We ran PBEsol on NbVC (space group P3m1) and found that its C44 is 19.40 GPa, its orientationally averaged unscreened plasma frequency is 2.711 eV, its in-plane Drude plasma frequency is 2.681 eV, its Drude plasma frequency for light polarized along c is 2.769 eV, its direction-averaged ρλ is 19.95 10⁻¹⁶ Ω m² and its in-plane ρ0 × λ (⊥ c) is 19.95 10⁻¹⁶ Ω m².

We ran PBEsol on zinc blende CdS (space group F4̄3m, no. 216) and found that its C44 is 26.24 GPa, its Poisson's ratio from the Hill-averaged bulk and shear moduli is 0.366, its longitudinal wave speed cL in a polycrystal is 4.149 km s⁻¹, its transverse wave speed cT in a polycrystalline solid is 1.907 km s⁻¹ and its θD from the mean sound velocity is 219.7 K. Measurements on CdS (P63mc) find a longitudinal speed of sound of 4.5 km/s (300 K). Measurements on CdS (hexagonal, P63mc) find a Poisson's ratio of 0.38 (293 K, polycrystal average from single-crystal data). Measurements on CdS (wurtzite, P63mc) find a transverse speed of sound of 1.84 km/s and a Debye temperature of 219 K (0 K).